SrZrSe2 (space group P63/mmc)
functional: SevenNet-l3i5 (machine-learned potential)
lowest optical phonon frequency at Γ (imaginary shown as negative): 53.43 cm⁻¹

Ta2WO8 (space group Cm), (001) biaxial strain, ε = +1.5%
functional: SevenNet-0 (machine-learned potential)
remark: doubtful
energy relative to the unstrained structure: 10.55 meV/atom
average in-plane stress (σ_xx + σ_yy)/2 (tensile > 0): 7.659 GPa

Sc4Au3In (space group R-3m), (10-10) biaxial strain, ε = +2%
functional: SOGGA
calculated energy band gap: 0.00 eV

HfPd6Cd (space group P4/mmm)
functional: AM05
E_f: -0.60 eV atom⁻¹

WCuIrRh (space group I-4m2)
functional: r²SCAN
remark: without LO-TO splitting
top zone-centre optical mode: 220 cm⁻¹

AlInAsBi (space group Pmm2)
functional: HSE
calculated energy band gap: 0.00 eV

2H-CuAlO2 (space group P63/mmc), +2% biaxial strain in the (11-20) plane
functional: r²SCAN
lowest optical phonon frequency at Γ (imaginary shown as negative): 84.69 cm⁻¹
κ_l,avg (300 K): 48.80 W/m·K
κ_L (⊥ c, 300 K): 42.53 W/m·K
lattice thermal conductivity in the c direction at 300 K: 61.34 W/m·K
average lattice thermal conductivity of the isotopically pure crystal at 300 K: 49.47 W/m·K
expt.: unstrained CuAlO2 (delafossite, R-3m): thermal conductivity = 3.5 W/(m K) (298 K, bulk material), thermal conductivity = 3.5 W/(m K) (298 K)

Ta2Pd3RhAl2 (space group I4mm)
functional: GGA-PBEsol
N(E) within ~0.4 eV of E_F: 0.527 states/eV per atom
G_Hill: 87.57 GPa
Young's modulus (Voigt–Reuss–Hill average): 230.8 GPa
largest normal-mode wavenumber at the simulation cell's Brillouin-zone center: 346.2 cm⁻¹
alloy formation enthalpy from the P4/mmm parent compounds TaRh2Al and TaPd2Al: -5.367 meV/atom
ν_H: 0.318

GeSiC (space group P3m1)
functional: HSE12s
average volume per atom: 13.9 Å3/atom

Co4Ni (space group Immm)
functional: HSE
remark: doubtful: the cell isn't fully relaxed
calculated energy band gap: 0.00 eV

Cs3Au2Br (space group P4/mmm)
functional: r²SCAN+D3(BJ)
average volume per atom: 38.3 Å3/atom

Na3In2GaO6 (space group C2/m)
functional: SevenNet-l3i5 (machine-learned potential)
G_Hill: 41.09 GPa
Young's modulus (Voigt–Reuss–Hill average): 107.7 GPa
ν_H: 0.311

In3AlAs2Sb2 (space group Pmm2), uniaxially strained by +2% along [010]
functional: evGW@r²SCAN
calculated E_g (direct): 0.455 eV

GaAlB2P4 (space group Amm2)
functional: LDA
bulk modulus K: 122 GPa

In2PAs (space group R3m), (0001) biaxial strain, ε = +2%
functional: GFN1-xTB (tight binding)
energy relative to the unstrained structure: 6.608 meV/atom
average in-plane stress (σ_xx + σ_yy)/2 (tensile > 0): 1.915 GPa

MgCdSeTe (space group R3m)
functional: HSE
average volume per atom: 30.8 Å3/atom

NaO (space group P63/mmc), at 3 GPa
functional: HSE
calculated energy band gap: 4.10 eV

ScZrN2 (space group P4/mmm)
functional: HISS
average volume per atom: 11.5 Å3/atom

Al5P4Sb (space group Cm)
functional: r²SCAN+D3(BJ)
remark: doubtful
electron band mass: 0.32 m0

MgScNO (space group P4/mmm), at 6 GPa
functional: TM
average volume per atom: 10.3 Å3/atom

NaRhGa (space group P4/nmm)
functional: GGA-PBEsol
bulk modulus K: 36 GPa

dititanium monoxide (Ti2O) (space group Pnnm)
functional: GGA-PBEsol
electron-phonon mass enhancement parameter λ: 0.191
conduction-electron mean free path at 300 K: 8.642 nm

AlZrIn6 (space group P4/mmm)
functional: GGA-PBEsol
average volume per atom: 22.3 Å3/atom

silver aluminum diselenide (AgAlSe2) (space group P-4m2), (001) biaxial strain, ε_∥ = +2.4%, ε_⊥ = 0
functional: MACE-MPA-0+D3(BJ) (machine-learned potential)
energy relative to the unstrained structure: 9.292 meV/atom
average in-plane stress (σ_xx + σ_yy)/2 (tensile > 0): 2.439 GPa